Simulation summary

[PBEsol on rescaled r2SCAN geometries] Ir (Fm-3m), cleavage through a sheet of As on Ir sites in the (111) plane, 3.91 As per nm² or 1 per 4 primitive cells of the plane, neutral cell, cut between atomic planes 2.22 Å apart (remark: the same calculation in r2SCAN missed its lab check): E_seg per As atom (bulk → relaxed cleavage surface, negative values weaken cohesion) = -1.65 eV, relative change in relaxed W_sep vs. the pure crystal = -19.5 %